a-InGaZnO4 (low density, 5.24 g/cc), Ga atom (bonded to 4 O; 2.46 Å from the defect) at interstitial H (charge -1; as a hydroxyl; nearest metals Ga at 2.5 Å, Zn at 2.5 Å, In at 2.7 Å, Zn at 3.0 Å and In at 3.1 Å) / r²SCAN (remark: not checked against measurements; a learned potential made the glass; it may ionize in a larger cell; metals trap two of the electrons, and in HSE06 such forms are almost never as stable as charge +1; includes a lasting rearrangement of the glass; without the cell's charged background, about 0.2 eV higher per unit of positive charge; with the core hole its sign may differ) / initial-state Ga 1s core-level binding energy shift relative to the Ga average in the defect-free film -0.05 eV / initial-state Ga 1s core-level binding energy shift relative to the same atom in the defect-free structure 0.16 eV